DFT results

Task: estimate the PBEsol result for CdHgMn₂Te₄ (P3m1) (on the lattice of CdHgZn2Te4).
Answer: lowest optical phonon frequency at Γ (imaginary shown as negative) 17.04 cm⁻¹